r²SCAN+rVV10 predicts that a-(In2O3)0.293(SnO2)0.329(Ga2O3)0.136(WO3)0.243 (remark: a learned potential made the glass) has a specific heat capacity in the harmonic approximation at 500 K of 0.428 J g⁻¹ K⁻¹ and a specific heat capacity in the harmonic approximation at 600 K of 0.443 J g⁻¹ K⁻¹.